Computed values

[r²SCAN+rVV10] polar orthorhombic HfO2 (space group 29) with cation-site Sc at 6.25% and compensating O vacancies on 1.56% of the O sublattice, (001) film, -1% biaxial strain, Hf30Sc2O63 SQS cell, single domain, axis 1 = long axis, axis 3 ∥ P (fluorite reference) (remark: not checked against measurements): d33,f along the film normal = -2.30 pm/V
[r²SCAN+rVV10] Ce-alloyed polar Pca2₁ ZrO2 with Ce on 6.25% of cation sites, (111) film, +2% biaxial strain, Zr30Ce2O64 SQS cell, single domain, axis 1 = long axis, axis 3 ∥ P (fluorite reference) (remark: not checked against measurements): d33,f along the film normal = -1.44 pm/V
[r2SCAN meta-GGA] polar orthorhombic (Pca21) Hf0.5Zr0.5O2 with Gd on 12.5% of the cation sites and compensating vacancies on 3.12% of the O sites, (111) film at -2% biaxial strain, one quasi-random Hf14Zr14Gd4O62 cell, single domain, axis 1 the long one and 3 along the polarization as counted from fluorite (remark: not checked against measurements): d33,f along the film normal = -2.94 pm/V
[DFT (PBEsol)] wurtzite GaN with Sc on 8.33% of the cation sites, (0001) film at +2% biaxial strain, one quasi-random Ga44Sc4N48 cell, single domain (remark: the same calculation in r2SCAN+rVV10 missed its lab check): d33,f along the film normal = 4.40 pm/V